Compound & Case & Method & Remark & Result \\
\hline
OH-terminated amorphous SiO₂ (4.1 OH nm⁻²) & reaction C8H11O2Si* + H2 → C8H12O2Si + H* at a full inhibitor layer of trimethoxy(phenyl)silane (bound by SiPh(OMe)3 + H* → SiC8H11O2* + CH4O; 2.1 per nm²), 1.45 nm² cell & r²SCAN+rVV10 & one patch of a glass that a learned potential made; the slab has a lower form & dTS(Si–H) of the bond formed in the reaction 1.68 Å; dTS(H–O) of the bond formed in the reaction 1.12 Å; interatomic H–H distance at the TS for a bond that breaks 1.14 Å; Si–O separation at the saddle point for the bond that breaks 1.93 Å; lower bound on the imaginary frequency along the reaction coordinate at the transition state 968 cm^-1; ZPE(TS) − ZPE(separated reactants) 0.12 eV \\
Cu (111), bare & reaction SiH(NMe2)3 → Si(NMe2)3* + H* (SiH(NMe2)3 = tris(dimethylamino)silane), 0.88 nm² cell & r²SCAN+rVV10 & - & Si–H separation at the saddle point for the bond that breaks 1.71 Å; lower bound on the imaginary frequency along the reaction coordinate at the transition state 85 cm^-1; ZPE(TS) − ZPE(separated reactants) -0.06 eV \\